Computed values

When ytterbium-doped GaN, rocksalt phase, doping level 8.33% of cation sites (zero pressure, one Ga44Yb4N48 SQS) is calculated with LDA (remark: not checked against measurements), the lattice parameter a is 4.239 angstrom. We ran rev-vdW-DF2 on W in place of one Co atom 0.2 Å below the Al/Co-terminated CoAl(110) surface and found that its height of W relative to the top atomic plane of the clean surface is -0.07 angstrom, its displacement Δr of W from its nominal lattice site is 0.13 angstrom, its distance from the tungsten atom to its nearest cobalt neighbor is 2.60 angstrom, its distance from the tungsten atom to its nearest aluminum neighbor is 2.60 angstrom, its Bader charge on W is -1.32 e and its largest shift in a host atom's position is 0.24 angstrom. We ran rev-vdW-DF2 on the reaction CHC* → CH* + C* on Ni/Si-terminated NiSi(111) (remark: this method missed its lab check; the saddle has no imaginary mode on a rigid slab; the surface itself rearranges; the barrier may be too low, as DFT didn't follow the whole path) and found that its activation energy (Ea) relative to the adsorbed reactant state is 1.59 eV. We ran PBEsol on a 4-atom Ta nanocluster on a single-layer 1T-HfS2 nanosheet (best structure from the search, no reaction with the substrate) (remark: the same calculation in r2SCAN+rVV10 missed its lab check; a much lower form may have been missed; rests on an intact structure that is metastable against reacting with the surface) and found that its adatom detachment energy (one atom, final state an isolated adatom) is 1.14 eV. When the etch step (*O)3Si(NH2) + HCl(g) → (*O)2SiCl(NH2) + *OH (HCl breaking the Si-O back bond) on α-cristobalite SiO2(101) with 4.9 single silanols per nm² (1.63 nm² cell) is calculated with rev-vdW-DF2//r²SCAN+rVV10 (remark: r2SCAN+rVV10 missed its lab check on barriers), the activation energy from the adsorbed state is 1.44 eV, the transition-state energy relative to the separated reactants is 1.08 eV, the backward barrier is 0.01 eV and the largest energy rise from any state to a later one on the reaction profile (overall barrier) is 1.44 eV. When the splitting of surface-bound SiI into adsorbed iodine and silicon atoms on Cu(111) is calculated with r²SCAN+rVV10//rev-vdW-DF2 (remark: the same calculation in rev-vdW-DF2 missed its lab check; the saddle is mainly another motion than the bond's breaking), the activation energy (Ea) relative to the adsorbed reactant state is 0.22 eV. When gaseous SiF3(NH2) (name: aminotrifluorosilane) is calculated with B2GP-PLYP-D3(BJ)//ωB97X-D3(BJ) (remark: not checked against measurements; the ion is at best metastable; a dipole-bound anion wouldn't show in this basis), the EA_ad is -0.88 eV. We ran PBE0-D3(BJ) on the gas-phase reaction Zn(nacnac)2 → Zn(nacnac) + nacnac (nacnac: N,N'-dimethyl-2,4-pentanediiminato) and found that its d_reactant(Zn-N), leaving ligand is 1.974 angstrom, its total Wiberg-Mayer bond order to the leaving ligand is 0.49, its QTAIM charge of the leaving ligand in the reactant is -0.61 e and its electronic dissociation energy to unrelaxed fragments is 444 kJ mol⁻¹.